LDA on rescaled PBEsol geometries gives the [11-2]-oriented open step edge on the (111) face of Ni (nickel) [Fm-3m] (no reconstruction, monolayer-high, from the (465) vicinal surface with 12.2 Å wide terraces) (remark: the same calculation in r2SCAN+rVV10 missed its lab check) a ledge formation energy per edge repeat unit of 905 meV and a step energy per unit length of 215.7 meV/Å.